Calculated properties

formula; symmetry; method; remark; top optical phonon [cm⁻¹]
Ni₃ZnAl₂; No. 123; MACE-MPA-0 (machine-learned potential); without LO-TO splitting; 319
YPdCdGe₂; No. 119; r²SCAN; without LO-TO splitting; 281